Calculated properties

MgFeScO₄ (No. 160), gap: HSE06, wavelength: 193, thickness: 500 by r2SCAN+U with independent particles and HSE06's gap, at long wavelengths => index of refraction n(λ → ∞) at the independent-particle level 1.99, independent-particle birefringence Δn in the long-wavelength limit 0.046
LiInF2 (I4/mcm), gap: HSE06, wavelength: 589, thickness: 500 by r2SCAN+rVV10 with independent particles and HSE06's gap, at long wavelengths => index of refraction n(λ → ∞) at the independent-particle level 2.42, independent-particle birefringence Δn in the long-wavelength limit 1.438
SrHg3Ti4O12 (R-3), gap: HSE06, wavelength: 450, thickness: 500 by r2SCAN with independent particles and HSE06's gap, at long wavelengths => index of refraction n(λ → ∞) at the independent-particle level 2.42, independent-particle birefringence Δn in the long-wavelength limit 0.016
CaIn₂O₄ (No. 227), gap: HSE06, wavelength: 589, thickness: 500 by r2SCAN with independent particles and HSE06's gap, at long wavelengths => index of refraction n(λ → ∞) at the independent-particle level 1.88, independent-particle birefringence Δn in the long-wavelength limit 0.000